{"formula": "Cs2PbGeO4", "sg": "Pmmn", "xc": "r2SCAN", "electric field gradient (EFG) V_zz at germanium nuclei [×10²¹ V/m²]": -7.83, "Ge quadrupolar asymmetry parameter η_Q": 0.40, "modulus of the germanium nuclear quadrupole coupling e²Qq/h [MHz]": 37.1, "max. NQR freq. (Ge) [MHz]": 6.10}
{"formula": "SrLaAsO", "sg": "Pmc21", "xc": "r2SCAN+rVV10", "electric field gradient (EFG) V_zz at strontium nuclei [×10²¹ V/m²]": 10.0, "Sr quadrupolar asymmetry parameter η_Q": 0.91, "modulus of the strontium nuclear quadrupole coupling e²Qq/h [MHz]": 74.1, "max. NQR freq. (Sr) [MHz]": 11.5, "electric field gradient (EFG) V_zz at lanthanum nuclei [×10²¹ V/m²]": -25.0, "La quadrupolar asymmetry parameter η_Q": 0.05}